With HSE06 on r²SCAN geometries, we obtain for a Zn atom (neighbours O at 1.95, 2.00, 2.11, 2.16 and 2.17 Å; nearest metal In at 3.16 Å; 4.5 Å from the defect) at interstitial H (charge 0; as H on metal; nearest metals Zn at 1.8 Å, Zn at 2.4 Å, Ga at 2.4 Å, In at 2.5 Å and In at 2.9 Å) in glassy InGaZnO4 (remark: a learned potential made the glass; this form is never the stable one in HSE06) a s contribution to the local spin moment in the PAW sphere of 0.000 electrons, an on-site p spin magnetisation within the PAW radius of 0.002 electrons and a d component of the site-projected spin magnetisation (PAW sphere) of 0.004 electrons.